crystal  symmetry  case  theory  remark  result
triclinic Zn₃CdSSe₂Te  #1  +1.6% uniaxial strain along [001]  GGA-PBEsol  without LO-TO splitting  highest Γ-point phonon frequency 287 1/cm
orthorhombic LaSc₂AlN₄  #47  on the lattice of YSc2AlN4  SevenNet-0 (machine-learned potential)  -  lowest Γ-point phonon frequency excluding acoustic modes (imaginary reported as negative) -235.7 1/cm
tetragonal ZrAu₄  #87  on the lattice of TiAu4  GGA-PBEsol  -  DOS within ~0.2 eV of EF 0.379 states/eV per atom
tetragonal Mo₃W₅  #119  -  PET-OMAD-S (machine-learned potential)  without LO-TO splitting  highest Γ-point phonon frequency 239 1/cm
AlB2P3  P3m1  -  rMS-RPBEl  -  calculated band gap 0.47 eV
Ti2GeSi  Amm2  -  SCAN  -  formation energy from the elements -0.45 eV per atom
tetragonal Mg₄Co  #87  -  r²SCAN  without LO-TO splitting  highest Γ-point phonon frequency 309 1/cm
trigonal TiWNbC₃  #156  -  r²SCAN+rVV10  -  formation energy from the elements -0.58 eV per atom
rhombohedral In₂SnS  #166  -  DFT-LDA  -  volume 23.9 Å³ per atom
cubic Mn₆AlGaN₂  #225  -  GGA-PBEsol  without LO-TO splitting  highest Γ-point phonon frequency 756 1/cm
C3IN  P21/m  -  HSE06+D3  without LO-TO splitting  highest Γ-point phonon frequency 2377 1/cm
tetragonal AlB₂N₃  #119  at 4.5 GPa  GGA-PBEsol  -  calculated band gap 3.01 eV
tetragonal Ag₂CdZrO₄  #82  -  optB86b-vdW  doubtful: the gap is so narrow that the bands may be inverted  electron band mass 0.45 mₑ
YGaH6  R-3m  -  HSE  -  calculated band gap 0.00 eV
laitakarite (Bi₄Se₃)  #166  -4.5% uniaxial strain along [1-100], other dimensions held  r²SCAN+D3(BJ)  -  lowest Γ-point phonon frequency excluding acoustic modes (imaginary reported as negative) 24.11 1/cm
rhombohedral AlB₄P₃As₂  #160  at 1.5 GPa  GGA-PBEsol  without LO-TO splitting  highest Γ-point phonon frequency 768 1/cm
Hf4InGa  C2/m  -  GGA-PBEsol  without LO-TO splitting  highest Γ-point phonon frequency 192 1/cm
orthorhombic MgCdSeS  #25  -  HSE  -  volume 20.4 Å³ per atom
trigonal PNSe  #145  -  GGA-PBEsol  -  hole effective mass (harmonic mean over directions) 0.805 mₑ; isotropic shear modulus μ (Hill approximation) 29.34 GPa; E_Hill 72.21 GPa; elastic stiffness coefficient c11 74.09 GPa; elastic stiffness coefficient c12 24.77 GPa
trigonal LaMnNbO₆  #149  -  PET-OMat-S (machine-learned potential)  -  bulk elastic modulus 136 GPa
tetragonal In₂Al₂SbAs₃  #115  -  PBEsol+D3(BJ)-ATM  -  electron band mass 0.05 mₑ
Cu4AlGaS6  Cm  +2.4% biaxial strain in the (001) plane  HISS  -  calculated band gap 0.00 eV
tetragonal Rb₄TeSe  #123  -  vdW-DF-cx  -  formation energy from the elements -1.20 eV per atom
TiRu4Al3  I4/mmm  -  HSE  -  formation energy from the elements -0.91 eV per atom